First-principles data

| crystal | symmetry | system | theory | remark | result |
|---|---|---|---|---|---|
| GaAs | F-43m | B_Ga substitutional defect at a 30° Shockley partial with As core, Burgers vector 1/6⟨112⟩, line along ⟨110⟩, glide plane (111), core structure: glide set, with its core atoms paired along the line, one defect per 16.0 Å of line | r²SCAN | this method missed its lab check in Si | segregation energy to the dislocation with E<sub>F</sub> at VBM + 0.1 eV, sign chosen so that positive means attraction 0.31 eV; segregation energy to the dislocation with E<sub>F</sub> at VBM + 0.65 eV, sign chosen so that positive means attraction 0.31 eV |
| Al(CH<sub>3</sub>)<sub>3</sub> on I-precovered (6.6 nm⁻²) Al-terminated γ-TiAl(110) | - | cell cross-section 1.37 nm^2 | RPBE//rev-vdW-DF2 | the same calculation in rev-vdW-DF2 missed its lab check on clean surfaces; the surface itself rearranges; may include a further rebuilding of the surface | ΔE<sub>ads</sub> (negative for stable adsorption) 0.14 eV |
| Ti<sub>3</sub>SiC<sub>2</sub> | P6<sub>3</sub>/mmc | Ge diffusion via vacancies, substitutional on the Si site, paired with V_Si | optB86b-vdW on r2SCAN geometries | the same calculation in r2SCAN missed its lab check | diffusion activation energy at constant vacancy concentration 0.73 eV |
| gaseous YHCl2 | - | name: dichlorohydridoyttrium | binary-encounter-Bethe (BEB) theory on G0W0 levels//ωB97X-D3(BJ) | not checked against measurements | k<sub>iz</sub> (Maxwellian, T<sub>e</sub> = 2 eV) 3.4e-16 m³/s; k<sub>iz</sub> (Maxwellian, T<sub>e</sub> = 3 eV) 3e-15 m³/s; k<sub>iz</sub> (Maxwellian, T<sub>e</sub> = 5 eV) 1.9e-14 m³/s; k<sub>iz</sub> (Maxwellian, T<sub>e</sub> = 10 eV) 9.5e-14 m³/s |
| ferroelectric orthorhombic HfO<sub>2</sub> | - | Y-for-Hf substitution adjacent to an O vacancy defect, charge +2, spin 1/2, on the O site with 3 Hf at a mean 2.10 Å, about C1 symmetry, nucleus: Y with 7 O at 2.17 to 2.82 Å, part of the defect, 2.34 Å from the atom with the most spin | HSE06 | the electron may be partly the host's own; the isotropic part lacks core polarization | isotropic part of the ⁸⁹Y hyperfine tensor 1.08 MHz; axial component b of the ⁸⁹Y hyperfine tensor (where A∥ = a + 2b) -0.64 MHz |
| gas-phase dissociative electron attachment e⁻ + ScCl3(NCMe) → ScCl2(NCMe)⁻ (rearranged) + Cl | - | NCMe: acetonitrile | CCSD(T)//ωB97X-D3(BJ) | not checked against measurements | minimum energy thermochemically required for the reaction at 0 K 1.55 eV |
| ferroelectric Pca2_1 ZrO<sub>2</sub>(001) film sandwiched between Ta(110) electrodes under short-circuit conditions | - | 8 cation monolayers, bcc tantalum epitaxially strained to the film, atomically sharp interfaces, single domain, P measured from cubic fluorite | LDA on r2SCAN+rVV10 geometries | not checked against measurements | out-of-plane electric field E<sub>z</sub> inside the film (negative if antiparallel to P) 2.4 MV/cm |
| amorphous multicomponent oxide with In, Ga and Zn cations in a mole ratio of 1:3:6 | - | Zn atom (bonded to 4 O at 1.87 to 2.06 Å), pristine, quenched model 7 | r²SCAN | such values missed their lab check; a learned potential made the glass | QCC C_Q for Zn-67 27.8 MHz; EFG tensor asymmetry 0.37 |
| GaN(10-10) with 1 ML of NH<sub>2</sub> on Ga and 1 ML of H on N (1 ML = one per top-layer atom of that element) | - | surface N atom (bonded to 2 H and Ga, and to Ga of the adsorbate; donating an H bond to N; level with the adsorbate-free surface's top heavy atom) beside the adsorbed product of the step N-H* + GaMe3 → N-GaMe2* + CH4, at a coverage of 1.01/nm² | r2SCAN ΔSCF on r2SCAN+rVV10 geometries | its lab check passed, but had no case like this; the product may have lower forms | N 1s binding energy (referenced to the vacuum level of the adsorbate-free surface, calibrated to one measured line) 402.76 eV; N 1s relative binding energy (substrate line set to zero) 1.69 eV; initial-state part of BE(N 1s) − BE(substrate N 1s) 0.48 eV; final-state contribution to the N 1s core-level shift relative to the substrate peak 1.21 eV |
| elementary step HF* → F* + H* over the Si-terminated (210) surface of HfSi (cell axes b < c < a) | - | - | rev-vdW-DF2 | - | F-H separation at the saddle point for the dissociating bond 1.14 Å; magnitude of the imaginary frequency at the transition state in the rigid-slab approximation 669 1/cm; net atomic Bader charges summed over the adsorbate in the transition state -0.36 e; E<sub>ZPE</sub>(TS) − E<sub>ZPE</sub>(IS) -0.10 eV |
| α-cristobalite SiO2(101) with 4.9 single silanols per nm² | - | gain peak (mostly the antisymmetric N-C stretch of CH3 bonded to N) in the infrared difference spectrum (after less before, reacting groups only, field normal to the surface, 20 cm-1 line width) of the step Zn-O-H* + Hf(NMe2)4 → Zn-O-Hf(NMe2)3* + HNMe2 (earlier: ZnMe2 binds at O-H and loses Me as CH4, then H2O replaces the grafted group's Me with OH, releasing CH4), 1.6 nm² cell | r2SCAN+rVV10 | such values missed their lab check in r2SCAN+rVV10; the product may have lower forms | harmonic wavenumber 1178 1/cm |
| a-SnO<sub>2</sub> with interstitial H | - | 156-atom cell, configuration 2, Fermi energy at the conduction band edge, ½H<sub>2</sub> reference | HSE06 | a learned potential made the glass; the activation energy is too high, to judge by measurements on In-Ga-Zn oxides | E<sub>f</sub> + E<sub>m</sub> (lowest formation energy, long-range migration barrier), q = +1 -0.34 eV |
| β-Si<sub>3</sub>N<sub>4</sub>(0001) (6.0 OH/nm², 6.0 NH/nm²) after uptake of 5.3 HCl/nm² | - | 1.50 nm^2 surface supercell | HSE06//r2SCAN+rVV10 | a rebuilt layer, which a real surface needn't reach; the starting surface has a lower form | vacuum level shift relative to the unmodified surface, referenced to the electrostatic potential deep in the slab 0.57 eV |
| beta-YF<sub>3</sub> | - | Ni-for-Y substitution | HSE06 | this charge state isn't settled | r<sub>min</sub>(Ni–F), charge state q = -3 1.83 Å; off-center distance of the Ni dopant, charge state -3 1.60 Å |
| hydroxylated monoclinic ZrO<sub>2</sub>(001) surface (7.5 bridging OH/nm²) | - | C atom (in C9H24N3Zr; bonded to 3 H and C; one of 3 alike) of the adsorbed product of the step O-H* + Zr(NEtMe)4 → O-Zr(NEtMe)3* + HNEtMe, at a coverage of 0.93/nm² | r2SCAN+rVV10 | the product may have lower forms | carbon–hydrogen bond length 1.09 Å; C–C bond length 1.53 Å; height h above the top non-H atom of the adsorbate-free slab 2.7 Å |
| N on Si's site near the interface of pseudomorphic Si0.75Ge0.25 on Si(001) | - | 2.4 Å into the Si from interface 1, at a site bonded to 4 Si | HISS | one site in one model; the same calculation in HSE06 missed its lab check | U_eff (q = 0) 0.76 eV |
| splitting of surface-bound AlI<sub>3</sub> into surface-bound AlI<sub>2</sub> and I on the Al/Ni-terminated (110) face of NiAl already carrying 3.2 PF<sub>3</sub> adsorbates per square nanometer | - | cell cross-section 0.94 nm^2 | harmonic transition-state theory on rev-vdW-DF2 | this method missed its lab check on clean surfaces' barriers; the saddle has no imaginary mode on a rigid slab; the layer rearranges into a higher form than its reference, and a lower one may exist; any barrier to entering the layer is left out; an earlier saddle may be higher; may be too fast, as any rise to the separated fragments isn't counted | log10 of the unblocked reaction probability per gas-surface encounter at 300 °C (no blocking by the layer) 0.0 |
| zinc-blende ZnSe | F-43m | As-for-Se substitution, lowest-energy configuration for each charge state | r²SCAN | not checked against measurements | relaxation volume in charge state 0 0.3 Å3; biaxial strain coefficient of the formation energy, (001) plane, tensile strain positive, charge state q = 0 -1 meV/%; minimum ∂E<sub>form</sub>/∂ε over orientations, uniaxial tension along [110] with lateral relaxation, charge state 0 -16 meV/%; rate of change of the formation energy with uniaxial-stress tensile strain along [110], q = 0, highest value over orientations 15 meV/% |
| amorphous InGaZnO<sub>4</sub> surface carrying 6.9 × 10¹⁴ OH/cm² | - | band of the O-H stretch of weakly hydrogen-bonded OH bonded to Ga (one mode per cell) at the reacting site before the step O-H* + O-SiH2(NHtBu)* → (O)2SiH2* + tBuNH2 (earlier: SiH2(NHtBu)2 binds at O-H and loses NHtBu as tBuNH2), supercell cross-section 1.2 nm² | PBEsol | such values missed their lab check in r2SCAN+rVV10; one small patch, and a learned potential made the glass | harmonic wavenumber 3683 1/cm |
| Ru(0001), with a quarter layer of O in hcp hollows (2×2) | - | band of the symmetric C-H stretch of CH3 bonded to Pt (3 modes per cell) at the reacting site after the step Pt(MeCp)Me3 → C9H15Pt* + H* (Pt(MeCp)Me3 dissociates at a C-H bond of the ring's methyl), 1.0 nm² cell | r2SCAN+rVV10 | the product may have lower forms | ⟨d⟩ of the stretching bonds 1.093 Å; bond-projected interatomic force constant in Cartesian coordinates 30.3 eV/Å² |
| amorphous multicomponent oxide with In, Ga and Zn cations in a mole ratio of 4:1:1 | - | In atom (with a share of the trapped electrons; neighbours O at 2.15, 2.20, 2.26, 2.37 and 2.51 Å; nearest metal Ga at 2.81 Å; 1.71 Å from the defect) at an O vacancy with one H 2.6 Å away (charge -1; as H on metal; the missing O was bonded to 3 In and 1 Zn; the metals nearest to the vacant site are Ga at 1.7 Å, In at 1.7 Å, In at 2.5 Å, In at 2.9 Å and Zn at 3.2 Å) | LAK ΔSCF on r2SCAN geometries | not checked against measurements; a learned potential made the glass; metals trap two of the electrons, and in HSE06 such forms are almost never as stable as charge +1; without the cell's charged background, about 0.2 eV higher per unit of positive charge | In 3d BE shift vs. mean In BE of the defect-free film -0.31 eV |
| lone Pb ad-atom on Fe(100) | - | - | r2SCAN+rVV10 | this method missed its lab check on barriers | adatom migration barrier for hopping in the most favorable direction 0.767 eV; surface exchange barrier 1.118 eV |
| Mo | Im-3m | Cr randomly substituted for Mo, concentration of 6.0 per 100 lattice sites, magnetic moments initialized parallel, no lattice vibrations, isotropic average, spin-up and spin-down channels conducting in parallel | LDA + Kubo-Greenwood on PBEsol geometries | the extrapolation to zero broadening is over 20% unsure; spin mixing could raise it | electrical resistivity in the T → 0 limit 1.1 μΩ-cm; ρ<sub>res</sub>/c (c = defect concentration) 0.18 μΩ cm per % of sites |
| amorphous indium-gallium oxide (1:1 In:Ga) | - | O atom (bonded to 2 In and 1 Ga at 1.85 to 2.26 Å), pristine, quenched model 8 | r²SCAN | such values missed their lab check; a learned potential made the glass; the sign means little, as η is near 1 | oxygen-17 quadrupolar coupling C_Q 2.85 MHz; EFG tensor asymmetry 0.94 |